Calculated properties

BEEF-vdW predicts that Sc2HfN [Immm] has an average DOS within approximately ±0.2 eV of the Fermi level of 0.835 states/eV per atom and an avg. Fermi velocity v_F of 2.698 10⁵ m/s.
MS-PBEl gives LaIr3Ni2 [P6/mmm] an average DOS within approximately ±0.2 eV of the Fermi level of 0.832 states/eV per atom.
AM05 gives Ag3Al [P63/mmc] an average DOS within approximately ±0.2 eV of the Fermi level of 0.296 states/eV per atom.
r2SCAN gives TaMoIrPt [Pmmm] an average DOS within approximately ±0.2 eV of the Fermi level of 0.454 states/eV per atom, an avg. Fermi velocity v_F of 6.728 10⁵ m/s, a direction-averaged Drude plasma frequency of 6.233 eV and a ρ_0λ averaged over transport directions of 9.650 10⁻¹⁶ Ω m².
HSE06 gives A15 Nb3Rh (+1% equibiaxial strain in (111)) an average DOS within approximately ±0.2 eV of the Fermi level of 0.392 states/eV per atom, a strain energy of 3.263 meV per atom and a mean in-plane stress (negative in compression) of 3.128 GPa.
LDA predicts that VTiCN [R3m] (at p = 7.5 GPa) has an average DOS within approximately ±0.2 eV of the Fermi level of 0.382 states/eV per atom and an avg. Fermi velocity v_F of 4.649 10⁵ m/s.
vdW-DF2 predicts that Heusler HfAu2In has an average DOS within approximately ±0.2 eV of the Fermi level of 0.435 states/eV per atom.
LDA gives Rh4NiAu [P4/mmm] an average DOS within approximately ±0.2 eV of the Fermi level of 1.612 states/eV per atom.
PBEsol predicts that Ti3ZrRu4 [Pmmm] has an average DOS within approximately ±0.2 eV of the Fermi level of 0.280 states/eV per atom, a G_VRH of 105.0 GPa, a Young's modulus (Voigt–Reuss–Hill average) of 272.0 GPa, a Hill-averaged Poisson ratio of 0.296, a longitudinal sound speed in the polycrystalline material of 6.364 km/s and a shear sound speed (polycrystalline) of 3.426 km/s.
LDA predicts that ZrV2C2 [Immm] has an average DOS within approximately ±0.2 eV of the Fermi level of 0.385 states/eV per atom.
PBEsol predicts that Zn2Si [Fm-3m] (-1% equibiaxial strain in (001)) has an average DOS within approximately ±0.2 eV of the Fermi level of 0.216 states/eV per atom, an avg. Fermi velocity v_F of 10.01 10⁵ m/s, a strain energy of 1.444 meV per atom and a mean in-plane stress (negative in compression) of -1.020 GPa.
PBEsol gives tetragonal SrCuO2 an average DOS within approximately ±0.2 eV of the Fermi level of 0.180 states/eV per atom and an avg. Fermi velocity v_F of 6.701 10⁵ m/s.